First-principles data

r2SCAN run on orthorhombic BaY4Au4(010) surface (space group #71) finished: WF = 1.90 eV